DFT results

Calculations on hexagonal MnNiGa with PBE yield a highest magnetic moment on any atom of 3.02 μB, a magnetic polarization J of 0.99 T, a magnitude of the spin polarization at the Fermi level of 37 % and a lowest energy among non-FM spin configurations, referenced to FM of 14 meV per magnetic atom.